Simulation summary

Within r2SCAN meta-GGA, TaWSe4 [Pmma] is found to have an average DOS within approximately ±0.4 eV of the Fermi level of 0.431 states/eV per atom.
Within HISS, a neutral iridium monovacancy (V_{Ir}) (8-fold site) in Ir3InAl2 [P4/mmm] (24-atom supercell) is found to have an average DOS within approximately ±0.4 eV of the Fermi level of 0.186 states/eV per atom.